Calculated properties

We ran PET-OMat-S (machine-learned potential) on Mg2Pb3Se3Te2 [Imm2] and found that its volume is 28.7 Å³ per atom. We ran DD-r2SCANH on a W-for-Nb substitution (W_Nb) in Nb₃O₆Zr [R-3] (sublattice concentration 1/12) (remark: doubtful) and found that its theoretical widest gap near the Fermi level is 1.271 eV. When the ordered BaSe₀.₅Te₀.₅ (010) surface [Pmmn] (slab thickness = 16.9 Å) is calculated with SCAN, the ionization potential is 4.36 eV. We ran PBEsol on AuPdS₄V₂ [P-3m1] and found that its density of states within about 0.4 eV of the Fermi level is 0.390 states/eV per atom. We ran rMS-RPBEl on the (100) surface of CeCo2Ge2 [I4/mmm] (4.0 Å film) and found that its net moment is 0.00 μB per atom. When a neutral H interstitial in La5Sb3Br [P63/mcm] (36-atom cell) is calculated with r²SCAN, the density of states within about 0.4 eV of the Fermi level is 0.687 states/eV per atom. When a neutral Mg vacancy (V_Mg) (site 3 of 3) in Hg₂Mg₃Te₆Zn [P3m1] (36-atom supercell) is calculated with EV93 (remark: doubtful: the moment doesn't fit the electron count, so bands are partly filled on this k-mesh), the theoretical widest gap near the Fermi level is 0.580 eV and the theoretical gap between filled and empty levels is 0.000 eV. When the CdPb₃SeTe₃ (010) surface [Amm2] (slab thickness = 8.8 Å) is calculated with HSE06, the theoretical band gap is 1.52 eV. When a sheet of AsP is calculated with r²SCAN, the theoretical widest gap near the Fermi level is 2.205 eV and the theoretical gap between filled and empty levels is 2.205 eV. When a Pd-for-Al substitution (Pd_Al) in B1 AlN (sublattice concentration 1/27) is calculated with HSE06 (remark: doubtful: it includes the strain energy of another functional's geometry), the substitution energy is 6.63 eV. We ran MVS on Re substituting for Al (4-fold site) in Ca2Al2O5 [Ima2] (1 in 8) and found that its net spin moment of the cell is 1.988 μB and its largest spin moment on one atom is 1.453 μB. We ran PBEsol on the Ga₃Ir₂Mg₃Rh (10-10) surface [P-62m] (slab thickness = 18.8 Å) and found that its work function is 4.25 eV.